Within PBEsol, the (010) surface of Sc2MnRh3 (space group Cmmm) (6.6 Å film) is found to have a total magnetic moment per atom of 0.65 Bohr magnetons per atom. The (110) surface plane of Mn2FeGe (space group No. 216) (slab thickness = 4.0 Å) was studied in WC, where its average DOS within approximately ±0.2 eV of the Fermi level equals 0.847 states/eV per atom, its spin polarization P close to the Fermi level equals -36.57 % and its maximum atom-resolved spin moment equals 3.855 μ_B. Cr substituting for W in Nb5WC3 (space group P3m1) (1 in 4) was studied in r²SCAN+rVV10, where its substitutional energy equals 0.68 eV. Within rMS-RPBEl, a neutral Te vacancy (site 1 of 3) in a sheet of WMoSeTe3 (36 atoms per supercell, pure elements as reference) (remark: doubtful: it includes the strain energy of another functional's geometry) is found to have a formation enthalpy of 2.59 eV. Within r²SCAN, Pd3Al (space group I4/mcm) is found to have a length of lattice vector a of 5.369 angstrom, a c-axis length of 8.079 angstrom, a volumetric mass density of 9.875 g/cm³, a mean nearest-neighbor separation of 2.557 angstrom and a shortest nearest-neighbor distance of 2.514 angstrom. Fe3In2Si3 (space group P-1) was studied in HSE06, where its formation energy from the elements equals 0.37 eV per atom. The neutral H interstitial in CuInSn (space group No. 166) (24 atoms per supercell, pure elements as reference) was studied in PBEsol, where its formation enthalpy equals 0.74 eV. Within r²SCAN, Ba2BiNbO6 (space group No. 15) is found to have a length of lattice vector a of 8.525 angstrom, a b of 8.673 angstrom and a c-axis length of 8.525 angstrom. Au substituting for Co in Ti2Mn2IrCoGe2 (space group P-4m2) (1 in 4) was studied in BEEF-vdW (remark: doubtful: it includes the strain energy of another functional's geometry), where its substitutional energy equals 2.14 eV. Within PBEsol, the (100) surface of RuZn3 (space group I4/mmm) (5.6 Å film) is found to have an average DOS within approximately ±0.2 eV of the Fermi level of 0.851 states/eV per atom. Within HSE06, the (10-10) surface plane of ScAgSn (space group No. 186) (slab thickness = 3.9 Å) is found to have an average DOS within approximately ±0.2 eV of the Fermi level of 0.601 states/eV per atom. Within r²SCAN, CuGeAsS (space group R3m) is found to have an average DOS within approximately ±0.4 eV of the Fermi level of 0.092 states/eV per atom. Within PET-OMAD-S (machine-learned potential), Ti4SiCN (space group No. 36) is found to have a G_VRH of 109.9 GPa, an aggregate Young's modulus Y (VRH) of 274.3 GPa, a Γ-point frequency of the computational cell's topmost phonon branch of 634.7 cm^-1, a mixing enthalpy with respect to Cmcm Ti4SiN2 and Cmcm Ti4SiC2 of -12.64 meV/atom, a Hill-averaged Poisson ratio of 0.248 and an isotropic aggregate V_P of 8.257 km/s. Within r²SCAN, La2GdAl3F18 (space group No. 71) is found to have a mean atomic volume of 17.2 Å3/atom. Within r²SCAN+rVV10, Ag substituting for In (3-fold site) in In3Se4 (space group R-3m) (1 in 12) is found to have an average DOS within approximately ±0.4 eV of the Fermi level of 0.160 states/eV per atom. Rh substituting for Co in delafossite PdCoO2 (space group R-3m) (1 in 7) was studied in r²SCAN+rVV10, where its average DOS within approximately ±0.4 eV of the Fermi level equals 0.178 states/eV per atom.